{"formula": "Zr2CN", "sg": "P4/mmm", "case": "neutral antisite C on the N sublattice, 32-atom supercell", "xc": "r2SCAN", "density of states N(E) averaged over approximately EF ± 0.4 eV [states/eV per atom]": 0.203}
{"formula": "Ga3AsSb2", "sg": "P3m1", "case": "under +3% of biaxial strain in the (0001) plane ({111} on the underlying cubic axes)", "xc": "PBE+D3(BJ)", "remark": "doubtful", "density of states N(E) averaged over approximately EF ± 0.4 eV [states/eV per atom]": 0.051}
{"formula": "RuPtO4", "sg": "Cmmm", "case": "N substituting for O (next to 1 Pt and 2 Ru), 1 in 16", "xc": "PBE", "density of states N(E) averaged over approximately EF ± 0.4 eV [states/eV per atom]": 0.515}
{"formula": "6R-calcium disilicide", "sg": "R-3m", "case": "La-on-Ca substitution, 1 out of 8", "xc": "PBEsol", "density of states N(E) averaged over approximately EF ± 0.4 eV [states/eV per atom]": 0.250}
{"formula": "RuCoAl2", "sg": "R-3m", "xc": "r2SCAN+rVV10", "density of states N(E) averaged over approximately EF ± 0.4 eV [states/eV per atom]": 0.554}
{"formula": "Hf3CN2", "sg": "P-3m1", "case": "neutral Hf vacancy (next to 6 N), 24-atom cell", "xc": "PBE", "density of states N(E) averaged over approximately EF ± 0.4 eV [states/eV per atom]": 0.169}
{"formula": "PtNiSi", "sg": "I-4m2", "case": "neutral Si-on-Ni antisite, 24-atom cell", "xc": "PBE", "density of states N(E) averaged over approximately EF ± 0.4 eV [states/eV per atom]": 0.502}
{"formula": "lautite (CuAsS)", "sg": "Pnma", "xc": "PBE+D3(BJ)", "density of states N(E) averaged over approximately EF ± 0.4 eV [states/eV per atom]": 0.104}
{"formula": "Zr2MoWTe16", "sg": "I422", "xc": "SCAN", "density of states N(E) averaged over approximately EF ± 0.4 eV [states/eV per atom]": 0.301}
{"formula": "PdNi3Si4", "sg": "P21/m", "xc": "r2SCAN", "density of states N(E) averaged over approximately EF ± 0.4 eV [states/eV per atom]": 0.287}
{"formula": "Nb2CIn MAX phase", "sg": "P63/mmc", "xc": "r2SCAN", "density of states N(E) averaged over approximately EF ± 0.4 eV [states/eV per atom]": 0.428}
{"formula": "fluorite-type LaH2", "sg": "Fm-3m", "case": "neutral H interstitial, 48-atom cell", "xc": "r2SCAN+D3(BJ)", "density of states N(E) averaged over approximately EF ± 0.4 eV [states/eV per atom]": 0.280}
{"formula": "SrPt2", "sg": "Fd-3m", "case": "Au substituting for Pt, 1 in 16", "xc": "PBE", "density of states N(E) averaged over approximately EF ± 0.4 eV [states/eV per atom]": 0.572}
{"formula": "NbMoS3Se", "sg": "P3m1", "case": "Br-on-S substitution (site 1 of 3), 1 out of 12", "xc": "r2SCAN+D3(BJ)", "remark": "doubtful: the cells may differ in a second way, such as a distortion that only some of them made, so their differences needn't come from the stated change", "density of states N(E) averaged over approximately EF ± 0.4 eV [states/eV per atom]": 0.444}
{"formula": "Mo6SbS8", "sg": "R-3", "xc": "r2SCAN", "density of states N(E) averaged over approximately EF ± 0.4 eV [states/eV per atom]": 0.350}
{"formula": "HfZrTi2NbN5", "sg": "Imm2", "xc": "LDA", "density of states N(E) averaged over approximately EF ± 0.4 eV [states/eV per atom]": 0.416}